According to r2SCAN meta-GGA, the D022 Al3Nb(112) / 4 atomic planes of hcp Ru(0001) / D022 Al3Nb(112) junction (listed from the bottom up, matched at 3:13:3 surface cells, strained by up to 2.7%, each crystal's close-packed rows turned from the last one's by 19° then 19°, the two leads aligned) (remark: an idealized interface) has a sum of net atomic Bader charges in the bottom Al3Nb per unit area of 8.3 e/nm², a net charge per unit area of the Ru from Bader analysis of -16.6 e/nm² and a net Bader charge per area σ_Bader of the upper Al3Nb of 8.3 e/nm².